DFT results

Q: What does HSE06 on r2SCAN geometries give for an In atom (bonded to 6 O; 2.60 Å from the defect) at interstitial H (charge +1; as a hydroxyl; nearest metals Ga at 2.5 Å, Ga at 2.6 Å, In at 2.6 Å, In at 2.7 Å and In at 2.7 Å) in amorphous InGaZnO4 (cooled at 3 K/ps) (remark: such values missed their lab check, which had only other elements; a learned potential made the glass)?
A: The C_Q (e²qQ/h) of ¹¹⁵In is -405 MHz.